Calculated properties

compound	symmetry	system	method	remark	result
Ni(tmeda)Cl2 adsorbed on Al-terminated Ni2Al3(10-11)	-	tmeda: tetramethylethylenediamine	detailed balance with unit sticking on optB88-vdW//rev-vdW-DF2	the same calculation in rev-vdW-DF2 missed its lab check on binding energies	desorption rate constant at 200 °C, log10(k/s⁻¹) -35.5; desorption rate constant at 300 °C, log10(k/s⁻¹) -26.3; desorption rate constant at 400 °C, log10(k/s⁻¹) -19.9
amorphous indium gallium zinc oxide with an atomic ratio of In:Ga:Zn = 4:1:1	-	O atom (bonded to 3 In and 1 Zn at 2.06 to 2.24 Å), non-defective cell, melt-quench realization 7	LAK on r2SCAN geometries	such values missed their lab check; a learned potential made the glass	electric quadrupole coupling constant C_Q of the O-17 nucleus -2.73 MHz
amorphous In-Zn-O with In:Zn = 1:3	-	O atom (bonded to 4 Zn; 3.59 Å from the defect) at an O vacancy (charge +2; the missing O was bonded to 2 In and 2 Zn; nearest metals In at 2.4 Å, In at 2.5 Å, Zn at 2.5 Å, Zn at 2.9 Å and Zn at 2.9 Å)	LAK on r2SCAN geometries	such values missed their lab check; a learned potential made the glass	electric quadrupole coupling constant C_Q of the O-17 nucleus 1.56 MHz
In_4 cluster on a 1T-HfS₂ monolayer	-	lowest-lying isomer found, unreacted with the support	PBEsol	the same calculation in r2SCAN+rVV10 missed its lab check; a larger cell may hold a lower, longer shape	energy per atom to break the cluster up completely into isolated adatoms on the surface -0.16 eV; binding energy of one atom to the rest of the adsorbed cluster, relative to an isolated adatom (positive if bound) -0.26 eV; Eb/n relative to isolated gas-phase atoms (positive = bound) 2.35 eV; splitting energy into 2-atom + 2-atom adsorbed clusters -0.28 eV
monoclinic ZrO2	P21/c	Si on Zr's site next to Ti on Zr's site, charge -1, spin 1/2, about C1 symmetry	r2SCAN on HSE06 geometries	-	total spin-up minus spin-down population of the O atoms 0.08 electrons; total spin-up minus spin-down population of the Si atoms 0.00 electrons; total spin-up minus spin-down population of the Ti atoms 0.87 electrons; total spin-up minus spin-down population of the Zr atoms 0.04 electrons
4H-SiC	P63mc	Mg on Si's site next to Sc on Si's site, 4H polytype, charge -1, spin 1, on the hexagonal site of Si and the quasi-cubic site of Si, about C1 symmetry, nucleus: Si with 4 C at 1.81 to 1.89 Å, 1.81 Å from the atom with the most spin	DD-PBE0 on HSE06 geometries	the ground state is unsure; the isotropic part lacks core polarization	²⁹Si a_iso 12.1 MHz; anisotropic ²⁹Si hyperfine constant b (A∥ = a + 2b) 0.22 MHz
(101)-oriented alpha-cristobalite SiO₂ with a silanol number of 4.9 OH/nm2 (all single silanols)	-	reaction Ge-O-H* + InMe3 → Ge-O-InMe2* + CH4 (next cycle's ligand exchange; following O-H* + GeCl4 → O-GeCl3* + HCl and then O-GeCl3* + H2O → O-GeCl2(OH)* + HCl and then O-GeCl2(OH)* + H2O → O-GeCl(OH)2* + HCl and then O-GeCl(OH)2* + H2O → O-Ge(OH)3* + HCl; the grafted Ge is bonded to one O of the surface), computational cell spanning 1.63 nm^2	r2SCAN+rVV10	-	saddle-point distance R(H···C) of the bond formed in the reaction 1.51 Å; saddle-point distance R(In···O) of the bond formed in the reaction 2.30 Å; TS bond length of the scissile O-H bond 1.14 Å; TS bond length of the scissile In-C bond 2.39 Å; lower bound on the magnitude of the TS imaginary frequency 962 cm^-1
amorphous Ga₂O₃ (a-Ga₂O₃)	-	O atom (of a hydroxyl; neighbours Ga at 1.91 Å (which has 5 O), Ga at 1.98 Å (6 O); H at 0.968 Å; 0.97 Å from the defect) at interstitial H (charge -1; as a hydroxyl; nearest metals Ga at 2.4 Å, Ga at 2.6 Å, Ga at 2.8 Å, Ga at 2.8 Å and Ga at 2.9 Å)	LAK ΔSCF on r2SCAN geometries	a learned potential made the glass; metals trap two of the electrons; without the cell's charged background, about 0.2 eV higher per unit of positive charge	EB(O 1s) − ⟨EB(O 1s, defect-free film)⟩ 1.36 eV